DFT results

tetragonal Ni₃Pt [I4/mmm], (100) slab, 5.4 Å thick layer by r²SCAN -> vacuum work function 5.04 eV
MoNi2Zn, (110) film, about 7 Å thick, with W for the outermost Mo by LDA -> vacuum work function 4.49 eV
orthorhombic Pd₅V [Cmmm], (100) slab, 5.8 Å thick layer by LDA -> vacuum work function 4.95 eV
rhombohedral Mo₂C [R-3m], (11-20) slab, 5.9 Å thick layer by PBEsol -> vacuum work function 4.09 eV; vs experiment: Mo2C (phase not stated): work function = 4.74 eV
orthorhombic Sn₂Al₂La₃ [Immm], (010) slab, 11.4 Å thick layer by r²SCAN -> vacuum work function 3.49 eV
PtSeTe [P21/m], (010) surface, 7.8 Å film by mBEEF -> vacuum work function 5.31 eV
HfTiV2N4 [R3m], (11-20) surface, 6.0 Å film by r2SCAN+SOC -> vacuum work function 3.35 eV
SnRu₂Mg₂, thin (100)-oriented layer, thickness: approx. 10 Å, indexing: ordered cell, substitution: Zn for outermost Mg by HISS (remark: doubtful: the cells may be in different spin or electronic states, so their differences needn't come from the stated change) -> vacuum work function 4.22 eV
tetragonal Al₈In [I4/mmm], (001) slab, 4.0 Å thick layer by HSE06 -> vacuum work function 4.45 eV
tetragonal ZnRu₃Si₂ [P4/mmm], (110) slab, 8.2 Å thick layer by PBEsol -> vacuum work function 4.85 eV
HgCd2 [I4/mmm], (001) surface, 17.3 Å film by PBEsol -> vacuum work function 3.79 eV
orthorhombic InAu₃Y₃Mg₂ [Amm2], (010) slab, 19.5 Å thick layer by r2SCAN+D3(BJ)+SOC -> vacuum work function 3.51 eV
face-centered cubic Rh, (001) slab, 9.4 Å thick layer by optB88-vdW -> vacuum work function 5.44 eV; vs experiment: Rh (Fm-3m): work function = 4.65 eV
rhombohedral Cu₂AgNi [R-3m], (11-20) slab, 7.9 Å thick layer by LDA -> vacuum work function 4.28 eV
hexagonal AuV₄C₂S [P-6m2], (11-20) slab, 6.0 Å thick layer by r²SCAN -> vacuum work function 4.32 eV
tetragonal IrNb₂Si₂ [P4/mbm], (100) slab, 6.1 Å thick layer by HSE06 -> vacuum work function 4.60 eV
monoclinic Ni₂Ti₆N [C2/m], (100) slab, 10.1 Å thick layer by r²SCAN -> vacuum work function 4.57 eV
NbTi₂, thin (001)-oriented layer, thickness ~13 Å, Zr replacing the outermost Ti atoms by LDA -> vacuum work function 3.58 eV
MgAuBiTe3 [P21/m], (100) surface, 8.4 Å film by HSE12s (remark: doubtful: the smearing may have much effect on the result) -> vacuum work function 3.98 eV
trigonal NiMnSe₂ [P-3m1], (10-10) slab, 6.3 Å thick layer by PBEsol -> vacuum work function 4.96 eV
USbTe [P4/nmm], (100) surface, 8.5 Å film by HSE03 (remark: doubtful: this k-mesh is coarse for a metal) -> vacuum work function 4.17 eV
orthorhombic Ni₅GeAs₂ [Immm], (001) slab, 5.6 Å thick layer by PBEsol -> vacuum work function 5.02 eV
cubic CuPdYLa [F-43m], (110) slab, 10.0 Å thick layer by optPBE-vdW -> vacuum work function 3.11 eV
BaPt2Zn2 [I4/mmm], (100) surface, 8.6 Å film by AM05 -> vacuum work function 2.68 eV